Simulation summary

ordered Mg0.125Cd0.875O (Cm) by r²SCAN => energy of formation -1.39 eV/atom
SbGaS2Se (Cmc2_1) by r2SCAN+D3(BJ) => energy of formation -0.54 eV/atom
OF2 (Fm-3m) by rev-vdW-DF2 => energy of formation 1.14 eV/atom
Hf2PtNiSi4 (Pm) by AM05 => energy of formation -0.71 eV/atom
Sc2Pd3ZnSi4 (P-4m2) by GGA-PBEsol => energy of formation -0.76 eV/atom
CuAg3 (Pm-3m) by SCAN (remark: doubtful: it includes the strain energy of another functional's geometry) => energy of formation 0.08 eV/atom
CuAlS2 (P4_2/m) by HSE => energy of formation -0.87 eV/atom
Fe2Co3Pd4 (C2/m) by HSE (remark: doubtful: it includes the strain energy of another functional's geometry) => energy of formation -0.27 eV/atom